First-principles data

formula	symmetry	theory	K_0 [GPa]
strontium gold zinc silicide (SrAu2ZnSi)	I-4m2, #119	r2SCAN meta-GGA	82
intermetallic TmMn6Sn6	P6/mmm, #191	r2SCAN meta-GGA	65